Computed values

[r2SCAN] NbO5V [P-1]: hole mass (harmonic mean over directions) = 2.704 m_e, energy of mixing from Nb2O5 and V2O5 in the C2/c structure = 10.24 meV/atom
[PBEsol] CdMgS3Zn [Cm], Ga_Cd defect, doped with 16.7% gallium (remark: doubtful: the moment doesn't fit the electron count, so bands are partly filled on this k-mesh): net spin moment of the cell = 0.889 μB, largest spin moment on one atom = 0.208 μB